Simulation summary

r²SCAN run on CdMgSn2Pb2Te6 [C2, monoclinic] finished: electronic density of states near the Fermi level (within about 0.4 eV) = 0.093 states/eV per atom
r²SCAN run on Nb3GeO6 [P6322] finished: electronic density of states near the Fermi level (within about 0.4 eV) = 0.444 states/eV per atom